wurtzite gallium mononitride in No. 186, lithium–iron defect pair (Li_Ga–Fe_Ga), charge -1, spin 3, about Cs symmetry, nucleus: Ga with 4 N at 1.94 to 1.95 Å, 3.21 Å from the atom with the most spin, mean of 2 alike; HSE (remark: a state with opposed spins is lower; not HSE06's ground state; the isotropic part lacks core polarization); smallest-magnitude principal value of the ⁶⁹Ga hyperfine tensor 4.44 MHz; intermediate-magnitude principal value of the ⁶⁹Ga hyperfine tensor 5.08 MHz; ⁶⁹Ga principal hyperfine coupling constant (largest in magnitude) 6.82 MHz